Crystal, Space group, Theory, Sb 5p orbital occupancy per atom, Occupied Sb 5p band centre relative to the VBM [eV], Si 3p orbital occupancy per atom, Occupied Si 3p band centre relative to the VBM [eV], O 2p orbital occupancy per atom, Occupied O 2p band centre relative to the VBM [eV]
Al4Ni13O28Sb2Si2, "C2/m, monoclinic", r2SCAN+U, 1.1, -5.24, 0.9, -5.27, 5.2, -3.49